Simulation summary

Calculations on substitutional zirconium on the yttrium site (Zr_Y) in intermetallic YAl6 (P4/nbm, no. 125) (1 in 4) with DFT-r2SCAN yield a density of electronic states g(E) within roughly 0.4 eV on either side of the Fermi level of 0.301 states/eV per atom.
With DFT-r2SCAN, we obtain for Nb3Mo (Fmmm) an a of 6.519 angstrom, a unit-cell edge length b of 6.526 angstrom, a lattice constant c of 12.99 angstrom, a D_calc of 9.007 g/cc, a ⟨d_NN⟩ of 2.810 angstrom and an average distance d_avg from Mo to the 8 nearest atoms of 2.820 angstrom.
Calculations on popovite (Cu5As2O10) with DFT-PBEsol yield a density of electronic states g(E) within roughly 0.4 eV on either side of the Fermi level of 0.335 states/eV per atom, a spin polarization around the Fermi energy of -23.91 % and a largest on-site spin moment of 0.543 Bohr magnetons.
Calculations on a neutral copper-on-silver antisite (Cu_Ag) (next to 8 Ag and 4 Cu) in intermetallic Ag7Cu (I4/mmm, no. 139) (32-atom cell) with DFT-r2SCAN yield a density of electronic states g(E) within roughly 0.4 eV on either side of the Fermi level of 0.268 states/eV per atom.
With PET-OMat-S (machine-learned potential), we obtain for the (110) facet of potassium bismuth oxide (K3BiO4) (P-1, no. 2) (7.6 Å film) a surface energy of 0.35 J/m^2.
With DFT-PBEsol, we obtain for Cd5ZnSTe5 (P3m1, no. 156) a calculated widest band gap in the vicinity of the Fermi level of 0.292 eV and a calculated energy separation between the highest filled and lowest empty states of 0.292 eV.
Calculations on substitutional copper on the zinc site (Cu_Zn) in CdZnSeTe (Pmn21, no. 31) (1 in 8) with DFT-HSE06 yield a substitution energy E_sub of 1.71 eV.
Calculations on substitutional iron on the gallium site (Fe_Ga) (site 2 of 5) in Ga5Al3N7P (P3m1, no. 156) (20% Fe) with SCAN (remark: doubtful: the moment doesn't fit the electron count, so bands are partly filled on this k-mesh) yield a total spin moment per cell of 4.602 Bohr magnetons and a largest on-site spin moment of 3.837 Bohr magnetons.
Calculations on intermetallic Zr2Pt2Ga (C2/c, no. 15) with PET-MAD-S 1.6 (machine-learned potential) yield a ΔE_f of -1.04 eV per atom.
With rSCAN, we obtain for intermetallic Hf6CrSnPb (P-6, no. 174) a density of electronic states g(E) within roughly 0.4 eV on either side of the Fermi level of 0.786 states/eV per atom.
With DFT (LDA), we obtain for the (110) facet of Tl2S2Te (Cmc21, no. 36) (17.8 Å film) an electron affinity of 3.99 eV.
With DFT-PBEsol, we obtain for intermetallic CrAu8Ag2 (P-1, no. 2) (remark: not the ground state) an incompressibility of 157 GPa.
Calculations on the (11-20) facet of magnesium nickel phosphide (MgNi4P2) (R-3m, no. 166) (9.4 Å film) with DFT-PBEsol yield a density of electronic states g(E) within roughly 0.2 eV on either side of the Fermi level of 0.682 states/eV per atom.
With DFT-r2SCAN, we obtain for a neutral tin-on-gold antisite (Sn_Au) (5-fold site) in barium gold tin germanide (Ba2Au3Sn4Ge) (P-4m2, no. 115) (30-atom cell) a density of electronic states g(E) within roughly 0.4 eV on either side of the Fermi level of 0.325 states/eV per atom.
Calculations on the (010) facet of Pb2CdS2Se (P1, no. 1) (4.2 Å film) with DFT-HSE06 yield an electron affinity of 3.20 eV.
Calculations on Cd substituting for In (site 2 of 7) in In7P6As (R3m) (1 in 21) with r2SCAN+rVV10 (remark: doubtful: it includes the strain energy of another functional's geometry) yield a substitution energy E_sub of 1.13 eV.